DFT results

According to r²SCAN, BaSrCoN2 in C2/m (remark: without scattering by spins) has a lattice thermal conductivity along a at 300 K by the Boltzmann equation in r2SCAN of 2.96 W/(m K), a lattice thermal conductivity along b at 300 K by the Boltzmann equation in r2SCAN of 4.00 W/(m K), a lattice thermal conductivity along c at 300 K by the Boltzmann equation in r2SCAN of 3.26 W/(m K), a mean lattice thermal conductivity with one isotope of each element at 300 K by the Boltzmann equation in r2SCAN of 3.83 W/(m K) and a lattice thermal conductivity in its best direction at 300 K by the Boltzmann equation in r2SCAN of 4.72 W/(m K).
When LuVO4 (I41/amd) is measured, the thermal conductivity is 7.96 W/(m K) (zircon type, along a) and the thermal conductivity is 9.77 W/(m K) (zircon type, along c). At the r²SCAN level, zircon-type LuVO₄ shows a lattice thermal conductivity along a at 300 K by the Boltzmann equation in r2SCAN of 6.44 W/(m K), a lattice thermal conductivity along b at 300 K by the Boltzmann equation in r2SCAN of 6.44 W/(m K), a lattice thermal conductivity along c at 300 K by the Boltzmann equation in r2SCAN of 7.77 W/(m K), a free path beyond which half of the heat is carried at 300 K by the Boltzmann equation in r2SCAN of 27.3 nm, a mean lattice thermal conductivity with one isotope of each element at 300 K by the Boltzmann equation in r2SCAN of 6.89 W/(m K) and a share of the heat-carrying phonons' scattering that is by four-phonon collisions at 300 K by the Boltzmann equation in r2SCAN of 6.4 %.